Simulation summary

With PBEsol, we obtain for a single Ti adatom on Rh(111) under 3% of biaxial compression a distance to the closest Rh atom at the energetically most favorable site of 2.29 Å, a height h at the preferred adsorption site, above the top atom of the clean surface of 1.77 Å, a Bader charge at the preferred adsorption site of 1.16 e, an adatom spin moment magnitude (Hirshfeld) at the preferred adsorption site of 0.00 Bohr magnetons and an E(hcp) − E(fcc) of -0.162 eV.